Computed values

Task: estimate the transition-state theory on RPBE//r²SCAN+rVV10 result for the reaction O-Mo(NtBu)2(NMe2)* → O-MoH(NtBu)2* + MeN=CH2 (β-hydride elimination; following O-H* + Mo(NtBu)2(NMe2)2 → O-Mo(NtBu)2(NMe2)* + HNMe2; the grafted Mo is bonded to one O of the surface) on hydroxylated (101) surface of α-cristobalite SiO₂, 4.9 OH nm⁻², all single silanols (1.63 nm² simulation cell) (remark: not checked against measurements; the products lie above the transition state).
Answer: base-10 logarithm of the barrier-crossing rate constant in s⁻¹ at 100 °C -18.6, base-10 logarithm of the barrier-crossing rate constant in s⁻¹ at 200 °C -12.0, base-10 logarithm of the barrier-crossing rate constant in s⁻¹ at 300 °C -7.6 and base-10 logarithm of the barrier-crossing rate constant in s⁻¹ at 400 °C -4.6

Task: estimate the transition-state theory on r²SCAN+rVV10 result for the reaction PH3(g) → PH2* + H* (dissociative adsorption) at the two atoms of one dimer (bare Si and bare Si) on Si(001)-(2×1):Br surface, apart from the reacting sites (2.36 nm² simulation cell) (remark: this method missed its lab check on barriers).
Answer: log10 of the rate coefficient in s⁻¹ for crossing the barrier out of the adsorbed state at 400 °C 8.3, log10 of the rate coefficient in s⁻¹ for crossing the barrier out of the adsorbed state at 600 °C 9.3, log10 of the rate coefficient in s⁻¹ for crossing the barrier out of the adsorbed state at 800 °C 9.9 and log10 of the rate coefficient in s⁻¹ for crossing the barrier out of the adsorbed state at 1000 °C 10.4

Task: estimate the transition-state theory on r²SCAN+rVV10 result for the reaction Ge2H6(g) → GeH3* + GeH3* (dissociative adsorption; GeH3 goes to the Ge atom and GeH3 to the Si atom) at two neighbouring rebonded atoms at a step's foot (bare Si and bare Ge) on stepped silicon (001)-(2×1) surface, rebonded SB edge structure, all other surface sites capped by H (4.73 nm² simulation cell) (remark: this method missed its lab check on barriers).
Answer: log10 of the rate coefficient in s⁻¹ for crossing the barrier out of the adsorbed state at 800 °C 9.9 and log10 of the rate coefficient in s⁻¹ for crossing the barrier out of the adsorbed state at 1000 °C 10.3

Task: estimate the transition-state theory on RPBE//r²SCAN+rVV10 result for the reaction H* + H* → H2(g) (recombinative desorption) at the two atoms of one dimer (Si-H and C-H) on otherwise clean Si(001)-2×1 (2.36 nm² cell) (remark: r2SCAN+rVV10 missed its lab check on barriers).
Answer: base-10 logarithm of the barrier-crossing rate constant in s⁻¹ at 400 °C -5.6, base-10 logarithm of the barrier-crossing rate constant in s⁻¹ at 600 °C -1.2, base-10 logarithm of the barrier-crossing rate constant in s⁻¹ at 800 °C 1.6 and base-10 logarithm of the barrier-crossing rate constant in s⁻¹ at 1000 °C 3.5

Q: What does transition-state theory on r²SCAN+rVV10 give for the etch step *OH + *OH → *O + H2O(g) (H2O forming from OH and a neighbouring OH; once the site has reacted with 2 HCl) on adsorbate-free wurtzite ZnO(101̄0) (in-plane supercell area: 1.34 nm2) (remark: not checked against measurements; the initial surface may have a lower form; the products lie above the transition state)?
A: The log10 of the first-order rate constant k (s⁻¹) for crossing the barrier at 25 °C is -17.5, the log10 of the first-order rate constant k (s⁻¹) for crossing the barrier at 250 °C is -4.2 and the log10 of the first-order rate constant k (s⁻¹) for crossing the barrier at 600 °C is 2.8.

Task: estimate the transition-state theory on r²SCAN+rVV10 result for the reaction H* + H* → H2(g) (recombinative desorption) at the two atoms of one dimer (Si-H and Si-H) on otherwise clean Si(001) 2×1 surface with one Ga atom in the nearest equivalent outermost-layer site not bonded to the site (2.36 nm² simulation cell) (remark: this method missed its lab check on barriers).
Answer: base-10 logarithm of the barrier-crossing rate constant in s⁻¹ at 400 °C -5.2, base-10 logarithm of the barrier-crossing rate constant in s⁻¹ at 600 °C -0.9, base-10 logarithm of the barrier-crossing rate constant in s⁻¹ at 800 °C 1.8 and base-10 logarithm of the barrier-crossing rate constant in s⁻¹ at 1000 °C 3.6

Task: estimate the transition-state theory on RPBE//r²SCAN+rVV10 result for the reaction H* + H* → H2(g) (recombinative desorption) at two top atoms that surface each other across a trough (Ge-H and Ge-H) on H-covered Ge(110) (1.36 nm² cell) (remark: r2SCAN+rVV10 missed its lab check on barriers).
Answer: base-10 logarithm of the barrier-crossing rate constant in s⁻¹ at 300 °C 1.5, base-10 logarithm of the barrier-crossing rate constant in s⁻¹ at 400 °C 3.5 and base-10 logarithm of the barrier-crossing rate constant in s⁻¹ at 500 °C 5.0

Q: What does transition-state theory on RPBE//r²SCAN+rVV10 give for the reaction Mg(C5H5)2(g) + NH2* → NH(MgC5H5)* + C5H6(g) (exchange with a surface group; the two bonds swap partners) at a surface Ga atom on otherwise clean Al₀.₂₅Ga₀.₇₅N(101̄0) surface (neighbouring N atom carrying H, lateral cell area 1.29 nm²) (remark: not checked against measurements; a higher saddle may lie on the way; crowded by its periodic images; one random arrangement of the alloy; the saddle covers only a later part of the step)?
A: The log₁₀ of the first-order rate constant for crossing the barrier from the start of the path, in s⁻¹, at 700 °C is 5.5, the log₁₀ of the first-order rate constant for crossing the barrier from the start of the path, in s⁻¹, at 900 °C is 6.8 and the log₁₀ of the first-order rate constant for crossing the barrier from the start of the path, in s⁻¹, at 1100 °C is 7.8.

Task: estimate the transition-state theory on rev-vdW-DF2//r²SCAN+rVV10 result for the reaction CH3* + H* → CH4(g) (recombinative desorption) at two top atoms that surface each other across a trough (Ga-CH3 and N-H) on otherwise clean GaN(101̄0) surface (1.32 nm² simulation cell) (remark: r2SCAN+rVV10 missed its lab check on barriers).
Answer: base-10 logarithm of the barrier-crossing rate constant in s⁻¹ at 700 °C 6.2, base-10 logarithm of the barrier-crossing rate constant in s⁻¹ at 900 °C 7.4 and base-10 logarithm of the barrier-crossing rate constant in s⁻¹ at 1100 °C 8.2

Task: estimate the transition-state theory on r²SCAN+rVV10 result for the reaction N-H* + Si2H6 → N-SiH3* + SiH4 (first ligand exchange) on β-Si3N4(0001) with 6.0 NH2 and 6.0 NH per nm² (1.50 nm² cell) (remark: this method missed its lab check on barriers).
Answer: log10 of the rate coefficient in s⁻¹ for crossing the barrier out of the adsorbed state at 300 °C 1.4 and log10 of the rate coefficient in s⁻¹ for crossing the barrier out of the adsorbed state at 400 °C 3.0

Q: What does transition-state theory on r²SCAN+rVV10 give for the ligand transfer O* + BF3 → O-BF2* + F*, which hands F to a top In atom (originally bonded to 5 O) on In₂O₃ (bixbyite), (111) surface, no adsorbates (in-plane supercell area: 1.78 nm2) (remark: not checked against measurements; the ligand ends on another atom)?
A: The log10 of the unimolecular rate constant in s⁻¹ at 150 °C, adsorbed state to transition state is 7.6, the log10 of the unimolecular rate constant in s⁻¹ at 250 °C, adsorbed state to transition state is 8.8 and the log10 of the unimolecular rate constant in s⁻¹ at 350 °C, adsorbed state to transition state is 9.6.

Task: estimate the transition-state theory on ωB97M-V//r²SCAN+rVV10 result for the reaction O-H* + InEt3 → O-InEt2* + C2H6 (first ligand exchange) on hydroxylated β-Ga2O3(010), with 5.8 terminal OH and 5.8 bridging OH per nm² (1.37 nm² cell) (remark: r2SCAN+rVV10 missed its lab check on barriers).
Answer: log10 of the rate coefficient in s⁻¹ for crossing the barrier out of the adsorbed state at 100 °C 4.5, log10 of the rate coefficient in s⁻¹ for crossing the barrier out of the adsorbed state at 200 °C 6.1, log10 of the rate coefficient in s⁻¹ for crossing the barrier out of the adsorbed state at 300 °C 7.1 and log10 of the rate coefficient in s⁻¹ for crossing the barrier out of the adsorbed state at 400 °C 7.9

Q: What does transition-state theory on r²SCAN+rVV10 give for the reaction SiH4(g) → SiH3* + H* (dissociative adsorption) at the two atoms of one dimer (bare Si and bare Si) on clean Si0.75Ge0.25(001)-2×1 (2.41 nm² cell) (remark: this method missed its lab check on barriers; one random arrangement of the alloy)?
A: The log10 of the rate coefficient in s⁻¹ for crossing the barrier out of the adsorbed state at 800 °C is 10.9 and the log10 of the rate coefficient in s⁻¹ for crossing the barrier out of the adsorbed state at 1000 °C is 11.1.

Task: estimate the transition-state theory on RPBE//r²SCAN+rVV10 result for the etch step *Mo + *Cl → MoCl(g) (the Mo is an adatom, and takes Cl from the terrace) on Mo(110) bearing 0.9 terrace Cl per nm² (in-plane supercell area: 1.12 nm2) (remark: not checked against measurements; a higher saddle may lie on the way; the products lie above the transition state).
Answer: log10 of the first-order rate constant k (s⁻¹) for crossing the barrier at 25 °C 3.3, log10 of the first-order rate constant k (s⁻¹) for crossing the barrier at 250 °C 7.4 and log10 of the first-order rate constant k (s⁻¹) for crossing the barrier at 600 °C 9.6